Simulation summary

TiCuSb (space group P6_3/mmc), on the lattice of TiCuBi | DFT (PBEsol) | computed E_g 0.00 eV
mercurous sulphate (space group P2/c), -3% biaxial strain in the (001) plane, other dimensions held | rev-vdW-DF2 | computed E_g 2.02 eV